Calculated properties

With SevenNet-0 (machine-learned potential), we obtain for CeCs2I6 (Fm-3m) a volume per atom of 51 A^3/atom.
Calculations on GaCs6BAs4 (C2) with r²SCAN yield a volume per atom of 43 A^3/atom.